Computed values

crystal  symmetry  method  V_zz at the Pt nucleus [×10²¹ V/m²]  Pt quadrupolar asymmetry parameter η_Q
VFePdPt  I-4m2  r²SCAN  -1.61  0.00